Simulation summary

transition-state theory on r²SCAN+rVV10 run on hydroxylated α-cristobalite SiO2(101) (4.9 single silanols/nm²), reaction O-H* + HfCl4 → O-HfCl3* + HCl, in-plane cell area 1.63 nm², pressure of the gas 10 Pa (remark: not checked against measurements) finished: Arrhenius activation energy of desorption of the gaseous product (250 °C) = 0.28 eV, log10 of the prefactor of desorption of the gaseous product in s⁻¹ (250 °C) = 15.6, log10 of the rate constant of desorption of the gaseous product in s⁻¹ (250 °C) = 12.9